DFT results

Ta2CS in Amm2 by MACE-MPA-0 (machine-learned potential) -> lowest optical phonon frequency at Γ (imaginary shown as negative) -81.83 cm⁻¹
monoclinic AlGaInSb₃ in Cm by DFT (PBEsol) -> lowest optical phonon frequency at Γ (imaginary shown as negative) 45.03 cm⁻¹
monoclinic ordered Ga₀.₂₅Al₀.₇₅N in Pm, -2% (010) biaxial strain by DFT (PBEsol) -> lowest optical phonon frequency at Γ (imaginary shown as negative) 174.7 cm⁻¹, mean electronic dielectric constant ε∞ 4.807, n∞ (orientational average) 2.192
tetragonal HfTiCN in P4/mmm, +1% (001) biaxial strain by DFT (PBE) -> lowest optical phonon frequency at Γ (imaginary shown as negative) 215.4 cm⁻¹